DFT results

[PBE] Ga12NiNd2 [P4/nbm]: ΔHf = -0.40 eV/atom